Simulation summary

An O atom (bonded to 2 In and 1 Ga; 2.92 Å from the defect) at interstitial H (charge +1; as a hydroxyl; nearest metals Ga at 2.4 Å, Zn at 2.5 Å, Ga at 2.7 Å, Zn at 2.8 Å and In at 2.9 Å) in amorphous oxide with a metal composition of In:Ga:Zn = 1:1:2 was studied in DFT-r2SCAN (remark: not checked against measurements; a learned potential made the glass; without the cell's charged background, about 0.2 eV higher per unit of positive charge; with the core hole its sign may differ), where its initial-state O 1s binding-energy shift (relative to its element's mean in the defect-free film) equals 0.36 eV and its initial-state O 1s binding-energy shift (relative to the same atom without the defect) equals 0.24 eV.
Within DFT-r2SCAN, an O atom (bonded to 2 Ga and 1 Zn; 3.58 Å from the defect) at an O vacancy (charge 0; the missing O was bonded to 2 Ga and 1 Zn; nearest metals Ga at 1.5 Å, Ga at 1.6 Å, Zn at 3.3 Å, Ga at 3.3 Å and Ga at 3.5 Å) in amorphous gallium-zinc oxide (2:1 Ga:Zn) (remark: not checked against measurements; a learned potential made the glass; with the core hole its sign may differ) is found to have an initial-state O 1s binding-energy shift (relative to its element's mean in the defect-free film) of -0.30 eV and an initial-state O 1s binding-energy shift (relative to the same atom without the defect) of -0.08 eV.
An O atom (bonded to 2 In and 2 Zn; 3.02 Å from the defect) at two interstitial H from a split H2 (charge 0; as one H on metal and a hydroxyl; the metals nearest to either H are Zn at 1.6 Å, Zn at 2.4 Å, In at 2.5 Å, Zn at 2.6 Å and In at 2.7 Å) in amorphous In-Zn oxide (In:Zn = 2:1) was studied in DFT-r2SCAN (remark: such values missed their lab check; a learned potential made the glass), where its quadrupole coupling C_Q of ¹⁷O equals -2.06 MHz and its field-gradient asymmetry η equals 0.86.
Within r2SCAN+rVV10, the reaction W-O + H2O → W-OH + H-O of one molecule with one W-O bond in WO3 with an amorphous structure (breaking one 1.76 Å bond, chosen for its low saddle-point energy, between an attacked W with 5 O ligands and a leaving O linking 2 W at an angle of 126°) (remark: a learned potential made the glass; other bonds change too; its cells are open ones, with large voids) is found to have a zero-point correction to the energy of the molecule beside the bond before it reacts (relative to the free gas and the empty glass) of 0.12 eV, a zero-point correction to the transition-state energy (relative to the free gas and the empty glass) of 0.00 eV and a zero-point correction to the reaction energy (from the free gas and the empty glass) of 0.09 eV.
Within LAK on r2SCAN geometries, a Zn atom (neighbours O at 1.97, 2.04 and 2.04 Å; H at 1.58 Å; nearest metal Zn at 2.76 Å; 1.58 Å from the defect) at an O vacancy holding one H (charge -1; as H on metal; the missing O was bonded to 1 In and 2 Zn; nearest metals Zn at 1.8 Å, In at 2.4 Å, Zn at 2.4 Å, In at 3.4 Å and Zn at 3.7 Å) in amorphous In-Zn oxide (In:Zn = 1:1) (remark: such values missed their lab check; a learned potential made the glass; it may ionize in a larger cell; metals trap two of the electrons, and in HSE06 such forms are almost never as stable as charge +1) is found to have a quadrupole coupling C_Q of ⁶⁷Zn of -23.7 MHz and a field-gradient asymmetry η of 0.08.
Within optB88-vdW//rev-vdW-DF2, Ru(CH3)F4 adsorbed on Al/Ru-terminated RuAl(110) (remark: the same calculation in rev-vdW-DF2 missed its lab check; some starts fell apart, so it may be short-lived) is found to have a formation energy (against Ru(s), CH4(g), HF(g) and H2(g)) of -1.05 eV.
Within HISS, fluorine substituting for oxygen in amorphous indium gallium zinc oxide (In:Ga:Zn = 1:3:2) (at the oxygen position bound to gallium at 1.86, 1.87 and 2.19 Å and to indium at 2.30 Å before defect formation) (remark: a learned potential made the glass; not checked against measurements; one site in one model) is found to have a Fermi level, counted upwards from the conduction band minimum, at which the ion takes two electrons and parts into a neutral O vacancy and a distant ion (charge +1) of -0.19 eV.
An O atom (bonded to 1 Ga and 2 Zn; to 2 Ga and 1 Zn without the defect; 3.71 Å from the defect) at interstitial H (charge -1; as a hydroxyl; nearest metals Zn at 2.3 Å, Zn at 2.4 Å, Zn at 2.4 Å, Zn at 2.7 Å and Ga at 2.9 Å) in amorphous gallium-zinc oxide (1:2 Ga:Zn) was studied in LAK on r2SCAN geometries (remark: such values missed their lab check; a learned potential made the glass; it may ionize in a larger cell; metals trap two of the electrons, and in HSE06 such forms are almost never as stable as charge +1; includes a lasting rearrangement of the glass), where its quadrupole coupling C_Q of ¹⁷O equals 4.47 MHz.
a ferroelectric Pca2_1 ZrO2(001) film sandwiched between Mo(110) electrodes under short-circuit conditions (8 cation planes thick, bcc Mo strained to fit the film, abrupt single-domain model, polarization counted from cubic fluorite, with 1/2 F added for each outermost cation at its top interface, polarized toward the top interface) was studied in TASK on r2SCAN+rVV10 geometries (remark: not checked against measurements), where its out-of-plane electric field in the film (negative if it opposes the polarization) equals 0.7 MV/cm.
Within r2SCAN+rVV10, a Pca2_1 Hf0.5Zr0.5O2(111) ferroelectric capacitor with Ir(111) electrodes under short-circuit boundary conditions (6 cation planes thick, ordered alloy, fcc Ir strained to fit the film, abrupt single-domain model, polarization counted from cubic fluorite, polarized from bottom to top, with one O vacancy just under cation plane 3 from the bottom (by its place in the cubic fluorite), on a site that is threefold in the bulk, one per 45 Å², neutral cell) (remark: not checked against measurements) is found to have a number of electrons that the defect gives the bottom electrode's own atoms (Bader) of 0.57 and a number of electrons that the defect gives the top electrode's own atoms (Bader) of 0.19.
Within optB88-vdW//rev-vdW-DF2, the reaction CH2* → CH* + H* on Si-terminated MnP-type RhSi(011) (axes b < a < c) precovered with 12.6 Si per nm² (supercell area of 1.58 nm²) (remark: not checked against measurements; the search may have missed a lower arrangement of the layer) is found to have a reaction energy (each species adsorbed separately) of -0.40 eV.
The Hf–Cu complex (Hf_Si–Cu_i) in alpha-quartz SiO2 (charge +2, spin 1/2, about C1 symmetry, nucleus: Cu with 4 O at 1.89 to 2.24 Å, part of the defect and with the most spin) was studied in PBEsol on HSE06 geometries (remark: transition-metal guests' couplings missed their lab check; the orbital term is left out, and may be large), where its axial ⁶³Cu hyperfine coupling b (A∥ = a + 2b) equals 204 MHz.
Within r2SCAN+rVV10, the band of the bend of CH bonded to two C and Co (the 6th highest in wavenumber of 6 such; 5 modes per cell) at the reacting site after the step CoCp(CO)2 → Co(C5H5)(CO)* + CO* on bare Mo(110) (1.1 nm² cell) (remark: such values missed their lab check in r2SCAN+rVV10; the product may have lower forms) is found to have a harmonic wavenumber of the band's lowest mode of 818 cm-1 and a harmonic wavenumber of the band's highest mode of 853 cm-1.
Within DFT-HSE06, a Re dopant on a Si site (Re_Si) in orthorhombic Si2CN4 in Aea2 (using elemental reference phases for the atomic chemical potentials) (remark: a hybrid suits this metal reservoir poorly; not checked against measurements) is found to have a formation energy with Fermi level in mid gap of 5.89 eV, a most stable charge with Fermi level in mid gap of 0.00 e, a formation energy with Fermi level at valence band top (charge +2) of 2.74 eV, a formation energy with Fermi level at valence band top (charge +1) of 3.56 eV, a formation energy with Fermi level at valence band top (charge 0) of 5.89 eV and a formation energy with Fermi level at valence band top (charge -1) of 9.78 eV.
Within r2SCAN+rVV10, a gain peak (mostly the scissor of PH2 bonded to Si) in the infrared difference spectrum (after less before, reacting groups only, field normal to the surface, 20 cm-1 line width) of the step PH3(g) → PH2* + H* (at the two atoms of one dimer (bare Si and bare Si)) on clean Si(001)-(2×1) surface (2.4 nm² surface cell) (remark: not checked against measurements; the product may have lower forms) is found to have an infrared intensity gained (per cell, as that of one line of the same height) of 2.1 km/mol.
Within r2SCAN+rVV10//rev-vdW-DF2, the reaction Rh(CH2CHCHCH2)(Cp)* + O* → Rh(CH2CHCCH2)(Cp)* + OH* on Rh(211) precovered with 7.9 O per nm² (1.78 nm² cell) (remark: the same calculation in rev-vdW-DF2 missed its lab check on clean surfaces' barriers; the layer rearranges into a higher form than its reference, and a lower one may exist; the barrier may be too high, as the path starts above the reactants' lowest state; the slab's lower magnetic state isn't used) is found to have an activation barrier from the separately adsorbed reactants of 1.59 eV.
adsorbed AlH2I on θ-CuAl2(101) with mixed Al/Cu termination was studied in detailed balance with unit sticking on rev-vdW-DF2 (remark: this method missed its lab check on binding energies), where its log10 of the desorption rate constant in s⁻¹ (200 °C) equals 0.8, its log10 of the desorption rate constant in s⁻¹ (300 °C) equals 3.6 and its log10 of the desorption rate constant in s⁻¹ (400 °C) equals 5.6.
Within DD-r2SCAN, an Au dopant on a Ga site (Au_Ga) in β-Ga2O3 (at the Ga site with 6 O neighbors (average distance 2.00 Å), spin moment 0 μB in the 0 charge state and 1 μB in the -1 charge state) is found to have a transition level above valence band (0/-1) of 3.75 eV and a transition level below conduction band (0/-1) of 1.79 eV.
Within DFT-HSE06, interstitial O atom in the vicinity of the a-Al2O3/a-SiO2 interface (0.3 Å into the amorphous SiO2 from interface 2, bonded to 1 Al + 1 O + 1 Si at charge 0, bonded to 3 Al at charge -2) (remark: one site in one model) is found to have a net spin moment (charge state 0) of 0.00 μB, a length of the O atom's shortest bond, to O (charge state 0) of 1.438 Å and an intrinsic atomic orbital (IAO) charge of the O atom (charge state 0) of -0.44 e.
B on Ge's site next to Bi on Ge's site in diamond-cubic Ge in Fd-3m (at the measured lattice, charge 0, C3v symmetry, local vibrational mode: the highest of 2, 2-fold degenerate) was studied in DFT-r2SCAN, where its isotope shift of the harmonic wavenumber (¹⁰B in place of ¹¹B at the defect's B) equals 25.4 cm-1.
Within DFT-r2SCAN, an O atom (bonded to 4 Zn at 1.94 to 2.11 Å) in amorphous gallium-zinc oxide (1:5 Ga:Zn) (quenched, defect-free, sample ID 7) (remark: such values missed their lab check; a learned potential made the glass; the sign means little, as η is near 1) is found to have a quadrupole coupling C_Q of ¹⁷O of 2.02 MHz and a field-gradient asymmetry η of 0.97.
A Ga atom (bonded to 5 O; to 4 O without the defect; 2.46 Å from the defect) at interstitial H (charge -1; as H on metal; nearest metals In at 1.8 Å, Ga at 2.5 Å, Ga at 2.7 Å, Ga at 2.9 Å and Ga at 3.0 Å) in amorphous indium-gallium oxide (1:5 In:Ga) was studied in LAK on r2SCAN geometries (remark: such values missed their lab check; a learned potential made the glass; usually not the lowest form at this charge), where its quadrupole coupling C_Q of ⁷¹Ga equals -21.0 MHz.
Within harmonic transition-state theory on r2SCAN+rVV10//rev-vdW-DF2, the reaction Al(C2H5)2(Cp)* → Al(C2H5)(Cp)* + C2H5* on Al/Cu-terminated η2-CuAl(001) (axes b < c < a) (remark: the same calculation in rev-vdW-DF2 missed its lab check on barriers; an adsorbate's ring lies on the surface, and has nearly left its metal) is found to have a log10 of the forward rate constant in s⁻¹ (200 °C) of 12.1, a log10 of the forward rate constant in s⁻¹ (300 °C) of 12.5 and a log10 of the forward rate constant in s⁻¹ (400 °C) of 12.8.
Within r2SCAN on r2SCAN+rVV10 geometries, a C atom (in C9H16HfN2; bonded to 2 H, N and Hf) of the adsorbed product of the step O-Hf(C5H5)(NMe2)2* + O → O-Hf(C5H5)(NMe2)(NMeCH2)* + OH (earlier: HfCp(NMe2)3 binds at O-H and loses NMe2 as HNMe2) on surface-hydroxylated m-HfO2(-111) (2.3 OH_t and 2.3 OH_br per nm²) (areal coverage of 0.76 per square nanometer) (remark: the product may have lower forms) is found to have a Bader charge of C (ground state) of 0.20 e, a Bader charge of C (with the core hole, counting its charge) of -0.75 e, a local spin moment of C (ground state) of 0.30 μB, a local spin moment of C (with the core hole) of 0.20 μB and an adsorbate's gain of Bader electrons with the core hole (which overstates the charge transfer) of 0.22.
the reaction Si3H8* → SiH3SiH2* + SiH3* on Si-terminated TaSi2(10-12) precovered with 11.8 Si per nm² (1.53 nm² cell) was studied in RPBE//rev-vdW-DF2 (remark: it binds differently on the clean surface; the clean surface's value is doubtful), where its energy of the transition state less that on the clean surface, both relative to the gas equals 1.53 eV.
The B–Mg complex (B_C–Mg_C) in diamond (C) (charge 0, spin 1/2, about Cs symmetry, nucleus: C with 4 C at 1.53 to 1.55 Å, 2.34 Å from the atom with the most spin, mean of 2 alike) was studied in DFT-HSE06, where its principal ¹³C hyperfine value (smallest in size) equals 22.6 MHz, its principal ¹³C hyperfine value (middle in size) equals 22.8 MHz, its principal ¹³C hyperfine value (largest in size) equals 38.6 MHz and its core-polarization part of the isotropic ¹³C hyperfine coupling equals -5.04 MHz.
one S atom on suspended monolayer hexagonal BN with a single B vacancy, its 3 rim atoms substituted with O was studied in transition-state theory on HSE06-D3(BJ) on r2SCAN+rVV10 geometries (remark: not checked against measurements; bonds of the sheet break open; the atom probably desorbs more easily than it passes; rough, by a factor of ten or more; no tunnelling), where its log10 of the rate of crossing the barrier through the sheet in s⁻¹ (from where it lands, 25 °C) equals -31.4 and its log10 of the rate of crossing the barrier through the sheet in s⁻¹ (from where it lands, 400 °C) equals -7.3.
Within PBE0-D4//rev-vdW-DF2, Se2Cl2 in the solid state (molecular crystal in the P21/c structure, primitive cell of 4 formula units) (remark: the same calculation in rev-vdW-DF2 missed its lab check on differences between like compounds; melting and decomposition are ignored; the crystal's bond lengths may be wrong, to judge by measurements) is found to have a log10 of the vapor pressure in Pa (-25 °C) of 0.8, a log10 of the vapor pressure in Pa (25 °C) of 3.1, a log10 of the vapor pressure in Pa (75 °C) of 4.7 and a sublimation temperature at a vapor pressure of 1 Torr of 275 K.
Within r2SCAN ΔSCF on r2SCAN+rVV10 geometries, a surface Al atom (bonded to 3 N, and to F of the adsorbate; 0.1 Å above the adsorbate-free surface's top heavy atom; one of 2 alike) beside intact adsorbed BF3 on clean AlN(10-10) (areal coverage of 1.08 per square nanometer) (remark: its lab check passed, but had no case like this; at best metastable, as a reacted form is lower; a bond of the surface opens) is found to have a core-level Al 2p3/2 binding-energy shift (relative to the substrate's own line) of 0.72 eV, an initial-state part of the Al 2p3/2 shift (relative to the substrate's own line) of 0.37 eV and a final-state (screening) part of the Al 2p3/2 shift (relative to the substrate's own line) of 0.35 eV.
Within rev-vdW-DF2, the dissociation of adsorbed SiF4 into adsorbed SiF3 and F on Ir(100) (remark: this method missed its lab check) is found to have an activation barrier from the adsorbed reactant of 0.85 eV and an energy of the transition state relative to the gas-phase reactant of 0.64 eV.
Within HSE06 at r2SCAN's lattice, a Si dopant on an In site (Si_In) in InP (defect charge +1, local symmetry Td) (remark: further local modes may be missing) is found to have a mean distance from Si to 4 P neighbours (for the defect's Si, 64-site cell, one k-point) of 2.316 Å.
An O atom (bonded to C, and to 2 Co of the surface) of intact adsorbed tBuCOOH on bare Co(0001) surface (areal coverage of 1.19 per square nanometer) was studied in RPBE ΔSCF on r2SCAN+rVV10 geometries (remark: not checked against measurements), where its core-level O 1s binding-energy shift (relative to O bonded to C in gaseous tBuCOOH, after adding the adsorbate-free surface's work function) equals -0.39 eV.